DFT results

## GaB2As2Sb in P3m1
r2SCAN meta-GGA results
m<sub>e</sub>*: 0.16 mₑ